{"formula": "bare Rh(111) slab", "case": "surface Rh atom (bonded to H and 9 Rh; level with the adsorbate-free surface's top heavy atom; one of 2 alike) beside the adsorbed product of the step Me* → CH2* + H* (earlier: Me is adsorbed alone), areal coverage of 1.01 per square nanometer", "xc": "PBEsol ΔSCF on r²SCAN+rVV10 geometries", "remark": "the product may have lower forms", "Rh 3d5/2 core-level binding energy (CLBE, Fermi-level reference, aligned to one measured peak) [eV]": 306.81, "Rh 3d5/2 relative binding energy (substrate line set to zero) [eV]": -0.41}